HfRuGe2 (space group Pbam) by r²SCAN → V/N 16.1 A^3/atom
MgSnAsP (space group I212121) by HSE → V/N 26.2 A^3/atom